DFT results

DFT (PBEsol) gives Se substituting for As (site 2 of 4) in Ga5As4Sb (Cm) (1 in 12) a computed energy gap between occupied and unoccupied states of 0.000 eV.